Calculated properties

Q: What does r2SCAN+rVV10 on rescaled r2SCAN geometries give for He migration by the interstitial mechanism in Ni2Al3 (P-3m1) (remark: not checked against measurements)?
A: The diffusion barrier in the (001) plane without zero-point correction is 2.45 eV and the migration energy E<sub>m</sub> within the (001) plane including r2SCAN ZPE is 2.40 eV.

Task: estimate the r2SCAN+rVV10 on rescaled r2SCAN geometries result for C migration by the interstitial mechanism in HfB2 (P6/mmm) (remark: not checked against measurements).
Answer: diffusion barrier in the (001) plane without zero-point correction 1.33 eV and migration energy E<sub>m</sub> within the (001) plane including r2SCAN ZPE 1.27 eV